Compound & Symmetry & Case & Method & Result \\
\hline
La$_{4}$SnPbO$_{10}$ & P2/m, #10 & uniaxial strain ∥ [010]: +4.5% & HSE06 & atomic volume 14.0 Å3/atom \\
W$_{2}$FePt$_{9}$ & P4/mmm, #123 & - & LDA & net magnetization 0.23 Bohr magnetons per atom \\